r2SCAN+U predicts that the (001) surface plane of CrNbO₄ (C2/m) has a surface energy γ of 1.00 J m⁻².

r2SCAN+rVV10 gives the (20-1) surface plane of TaAs₂ (C2/m) a surface energy γ of 1.43 J m⁻².

r²SCAN predicts that the (152) surface plane of TlCuTiS₃ (Cmcm) has a surface energy γ of 0.36 J m⁻².

r²SCAN predicts that the (0001) surface plane of NaTaO₂ (P-6m2) (remark: may be polar) has a surface energy γ of 1.02 J m⁻².

r2SCAN+rVV10 predicts that the (10-13) surface plane of ordered In₀.₅Ga₀.₅Se (P6₃mc) (remark: may be polar) has a surface energy γ of 0.68 J m⁻².

r2SCAN+rVV10 gives the (001) surface plane of Cs₂TiTe₃ (Cmcm) a surface energy γ of 0.26 J m⁻².

r2SCAN+rVV10 predicts that the (1-11) surface of Rh3IrS6 (P-1) has a surface energy γ of 1.50 J m⁻².

r²SCAN gives the (11-20) surface of Ta9WGa6C2 (P312) a surface energy γ of 2.44 J m⁻².